According to PET-OMAD-S (machine-learned potential), Li2 S2 Se1 Si1 (Imm2) has a cell volume per atom of 20 Å³/atom. According to r2SCAN meta-GGA, Ir3 Mo1 (P6$_3$/mmc) ((0001) in-plane biaxial strain of -1%) has a strain perpendicular to the (0001) plane of 0.633 %. According to SCAN+rVV10, Ag1 Au1 Si1 Te4 Zn1 (I-4) has a calculated energy gap of 0.0 eV. According to PBEsol+DMFT, Mn1 Pb3 Ru4 (I4/mmm) has a maximum dynamically screened moment of a d shell in the paramagnetic state of 3.779 Bohr magnetons and a maximum equal-time d-shell moment of 3.915 Bohr magnetons.